ScZrRh<sub>6</sub>Be (F-43m, #216) was studied in DFT (r2SCAN), where its total magnetic moment per atom equals 0.00 Bohr magnetons per atom. Ni<sub>2</sub>BeH (I-4m2, #119) was studied in DFT (PBE), where its average volume per atom equals 8.0 A^3/atom. Within DFT (PBE), AgLa<sub>4</sub>BiO<sub>4</sub> (Cmmm, #65) is found to have a total magnetic moment per atom of 0.00 Bohr magnetons per atom. PtAuF<sub>6</sub> (C2/c, #15) was studied in DFT (r2SCAN), where its total magnetic moment per atom equals 0.00 Bohr magnetons per atom.